{"compound": "ZrNb2Te6", "space_group": "C2/m", "method": "r2SCAN+D3(BJ)", "a [Å]": 14.90, "length of lattice vector b [Å]": 3.705, "cell length c [Å]": 9.489, "mass density [g/cm^3]": 6.973, "mean NN distance [Å]": 2.770, "conventional-cell β [°]": 108.6}
{"compound": "tetragonal perovskite potassium metaniobate", "method": "HSE", "calculated largest eigenvalue gap in the neighborhood of the Fermi level [eV]": 2.996, "calculated energy gap between occupied and unoccupied states [eV]": 2.996}